Calculated properties

BaSb in P-1 by GGA-PBEsol → average DOS within approximately ±0.4 eV of the Fermi level 0.347 states/eV per atom
NbS₂F₂ in P1̄, isolated sheet, 1L by HISS → calculated band gap 3.35 eV